Simulation summary

AuCuS4 [#11] was studied in DFT-r2SCAN, where its hole mass (at 18° from c) equals 0.71 m_e, its hole mass (along b) equals 1.2 m_e and its hole mass (at 18° from the normal to the bc plane) equals 1.6 m_e.
Li3TcH7 [P1] was studied in DFT-r2SCAN, where its hole mass (at 18° from b) equals 4.7 m_e, its hole mass (at 19° from the normal to the ab plane) equals 6.9 m_e and its hole mass (at 10° from the normal to the bc plane) equals 16 m_e.
DySCl [#14] was studied in DFT-r2SCAN, where its hole mass (along c) equals 0.34 m_e and its hole mass (along b) equals 3.2 m_e.
Within DFT-r2SCAN, ZrPd2O6 [#162] is found to have a hole mass (in the ab plane) of 3.6 m_e and a hole mass (along c) of 2.3 m_e.